tetragonal LiAgCdSnSe4 in I-4, #82, temperature: 300 by r2SCAN → lattice thermal conductivity κ_L in the c direction at 300 K from the phonon BTE with the r2SCAN functional 1.48 W/m·K
rhombohedral GeMoN4 in R3m, #160 by HSE06 → hole Fermi surface complexity factor (HSE06) 3.6, m_h* in the lightest direction (HSE06) 0.45 m0, m_h* in the heaviest direction (HSE06) 0.67 m0, smallest HSE06 direct gap between the top two valence bands near the band edge 1.27 eV, assured valence-band Fermi surface complexity factor N_v*K* from HSE06 3.2, assured DOS mass m_d* for holes from HSE06 1.22 m0
hexagonal BeMoN2 in P63mc, #186 by r²SCAN+rVV10 → cell volume per atom 8.8 A^3/atom
monoclinic PbTi3O7 in P21/m, #11, (100) surface plane by r2SCAN → E_surf 0.24 J/m^2
hexagonal Hf3Ru3As2P in P-62m, #189, spin-orbit: if heavy by Eliashberg theory (on r²SCAN's linear response, with PBEsol's spin-orbit correction) → clean-limit coherence length (r2SCAN, with any SOC correction) 6 nm, relative spread of the superconducting gap over the Fermi surface (r2SCAN, with any SOC correction) 35 %, λ⟨ω²⟩ (r2SCAN, with any SOC correction) 352 meV²
orthorhombic Pb2HfSe4 in Pbam, #55, temperature: 300 by r²SCAN+rVV10 → lattice thermal conductivity κ_L in the c direction at 300 K from the phonon BTE with the r2SCAN functional 1.35 W/m·K
orthorhombic ScAlSi in Cmcm, #63 by a learned potential, on a structure that the potential relaxed and DFT didn't → mean atomic volume of the structure optimised with a machine-learned potential and not with DFT 17.29 A^3/atom, MLIP formation energy (MLIP-relaxed structure, no DFT relaxation) -0.467 eV/atom, ML-potential decomposition energy (negative if stable, structure relaxed by the potential and not by DFT) 123 meV atom⁻¹
TiRuGe in P-62m, (20-21) surface by r2SCAN → E_surf 1.80 J/m^2
HfGe2 in Fddd by phonons alone in r²SCAN, at 300 K → electronic mean free path ℓ at T = 300 K calculated with r²SCAN 9.6 nm
trigonal TaCu3Po4 in P3m1, #156 by r2SCAN → cell volume per atom 26.2 A^3/atom
rhombohedral SrCaSn2O6 in R3, #146 by r2SCAN → computed E_g 3.58 eV
orthorhombic Fe2Al2As2O9 in Pbam, #55 by r²SCAN+U → volumetric mass density 4.34 g/cm^3, energy relative to competing phases 8 meV atom⁻¹
monoclinic CdZnInSbTe2 in Cc, #9 by r²SCAN+rVV10 → cell volume per atom 32.4 A^3/atom
calcite-type TiBO3 in R-3c by HSE06 → computed E_g 2.54 eV
Li2Ca2Cu3Zn12 in R-3m, (12-32) surface by r2SCAN → E_surf 1.17 J/m^2
monoclinic TiNb2 in P21/m, #11, (221) surface plane by r²SCAN+rVV10 → E_surf 2.45 J/m^2